Calculations on Fe<sub>3</sub>Co<sub>3</sub>Pt<sub>2</sub>Ni<sub>2</sub> (1 1 0) (No. 99) (7.9 Å film) with DFT-PBEsol yield a surface energy of 2.47 J/m². Calculations on BeCdZnTe<sub>3</sub> (11-20) (No. 156) (6.4 Å film) with mBEEF yield a computed band gap of 2.04 eV.